formula, symmetry, system, functional, result
wolframite-type nickel tungstate, -, -, SCAN, net spin moment 0.33 Bohr magnetons per atom
L12 NbRu3, Pm-3m, -2.4% [110] uniaxial strain, DFT-PBEsol, volume per atom 14.1 Å3/atom